Calculated properties

Q: What does DFT-LDA give for VFe2In (space group Fm-3m) (remark: doubtful: the average over energy may be far from the value at the Fermi level itself, and can even change the other way)?
A: The density of states within about 0.2 eV of the Fermi level is 0.460 states/eV per atom.

Q: What does DFT (PBE) give for CGaTi$_{2}$ MAX phase (space group #194) (at the lattice parameters of Ti$_{2}$AlC)?
A: The density of states within about 0.2 eV of the Fermi level is 0.335 states/eV per atom.

Q: What does DFT-LDA give for Co$_{2}$RuTa (space group #123)?
A: The density of states within about 0.2 eV of the Fermi level is 1.036 states/eV per atom and the mean Fermi velocity is 3.248 10⁵ m/s.

Task: estimate the DFT (PBEsol) result for alpha-lanthanum dicarbide (under uniaxial strain of +1% in the [110] direction).
Answer: density of states within about 0.2 eV of the Fermi level 0.336 states/eV per atom, mean Fermi velocity 7.325 10⁵ m/s, Drude plasma energy (mean over directions) 5.758 eV, resistivity times mean free path, ρλ (mean over directions) 12.30 10⁻¹⁶ Ω m², energy relative to the unstrained cell 0.813 meV/atom and uniaxial stress, positive in tension 1.571 GPa

Task: estimate the DFT-LDA result for antiperovskite CSc$_{3}$Sn.
Answer: density of states within about 0.2 eV of the Fermi level 0.475 states/eV per atom

Q: What does DFT-LDA give for AlCTi$_{3}$ (space group #221)?
A: The density of states within about 0.2 eV of the Fermi level is 0.562 states/eV per atom.

Task: estimate the DFT (PBE) result for rutile-type osmium dioxide (remark: doubtful).
Answer: density of states within about 0.2 eV of the Fermi level 0.491 states/eV per atom

Q: What does r2SCAN meta-GGA give for VWCN (space group R3m)?
A: The density of states within about 0.2 eV of the Fermi level is 0.417 states/eV per atom, the mean Fermi velocity is 4.691 10⁵ m/s, the Drude plasma energy (mean over directions) is 5.217 eV, the Drude plasma energy (in the basal plane) is 6.118 eV, the Drude plasma energy (along c) is 2.605 eV and the resistivity times mean free path, ρλ (mean over directions) is 9.344 10⁻¹⁶ Ω m².

Task: estimate the RPBE result for fluorite-type NbH2 (space group Fm-3m) (+2.4% uniaxial strain along [001], other dimensions held).
Answer: density of states within about 0.2 eV of the Fermi level 0.340 states/eV per atom, mean Fermi velocity 5.316 10⁵ m/s, Drude plasma energy (mean over directions) 5.894 eV, Drude plasma energy (in the basal plane) 5.775 eV, Drude plasma energy (along c) 6.124 eV and resistivity times mean free path, ρλ (mean over directions) 8.183 10⁻¹⁶ Ω m²

Q: What does DFT (PBE) give for α-Sn (space group Fd-3m) (-1.2% biaxial strain in the (111) plane)?
A: The density of states within about 0.2 eV of the Fermi level is 0.076 states/eV per atom, the energy relative to the unstrained cell is 2.822 meV/atom and the mean in-plane stress, positive in tension is -0.931 GPa.

Q: What does DFT (PBEsol) give for fluorite-type AuIn$_{2}$ (biaxial ε$_{∥}$ = +1%, (111) plane)?
A: The density of states within about 0.2 eV of the Fermi level is 0.347 states/eV per atom, the mean Fermi velocity is 11.37 10⁵ m/s, the Drude plasma energy (mean over directions) is 7.292 eV, the Drude plasma energy (in the basal plane) is 7.338 eV, the Drude plasma energy (along c) is 7.199 eV and the resistivity times mean free path, ρλ (mean over directions) is 11.40 10⁻¹⁶ Ω m².

Task: estimate the r2SCAN meta-GGA result for hcp cadmium (under uniaxial strain of +0.8% in the [0001] direction).
Answer: density of states within about 0.2 eV of the Fermi level 0.205 states/eV per atom and mean Fermi velocity 15.05 10⁵ m/s